Computed values

amorphous phase of HfAl2O5, one Kr atom, at one cell's bottleneck, in a ring of 5 Al and 5 O atoms, centred 1.17 Å from the nearest atom of the undisturbed glass, closest contact Kr to Al 2.48 Å, at the transition state / r²SCAN+rVV10 (remark: a learned potential made the glass; bonds of the glass change; a lower path may be missing) / highest harmonic normal-mode frequency of the gas species with the glass network fixed: 230 cm⁻¹ / guest harm. vib. freq. (2nd highest, glass fixed): 200 cm⁻¹
amorphous GeSe2, one Ne atom, at one cell's lowest site, centred 3.36 Å from the nearest atom of the undisturbed glass, closest contact Ne to Se 3.37 Å, at rest / r²SCAN+rVV10 (remark: a learned potential made the glass) / highest harmonic normal-mode frequency of the gas species with the glass network fixed: 70 cm⁻¹ / guest harm. vib. freq. (2nd highest, glass fixed): 50 cm⁻¹ / rigid-host harmonic frequency ω of guest mode 3 (in descending order of frequency): 40 cm⁻¹